DFT results

1. cubic cadmium(II) sulfide (F-43m), uniaxially strained by +1.5% along [111]: HSE06 calculated min. direct gap 2.081 eV [experiment: unstrained CdS (sphalerite, F-43m): band gap 2.42 eV (298 K)]
2. CoNiPtSi3 (R3m): r2SCAN calculated energy band gap 0.0 eV
3. Ni2Ga2Sn (P-3m1): PBEsol bulk modulus B 120 GPa
4. GeLaO6Ta (P-31c): MVS calculated energy band gap 4.5 eV